Calculations on the Si_In defect in Mg₂AgInSe₄ [No. 121] (1/5 substitution) with DFT (PBEsol) yield an energy of substitution of 1.6 eV. In experiments on NiMoO4 (C2/m), the formation enthalpy is -251.3 kcal/mol, or -1.816 eV/atom (298 K). With r²SCAN+rVV10, we obtain for alpha-NiMoO4 [C2/m] a heat of formation of -1.9 eV per atom. With TM, we obtain for the V_Te× defect in Na₂SiTeO₆ [No. 146] (supercell size: 40 atoms, reference: pure elements) (remark: doubtful: it includes the strain energy of another functional's geometry) a ΔEf of 12.0 eV. Calculations on Hf₂ZrS₃Se₃ [No. 157] with r2SCAN meta-GGA (remark: doubtful: it includes the strain energy of another functional's geometry) yield a heat of formation of -1.7 eV per atom.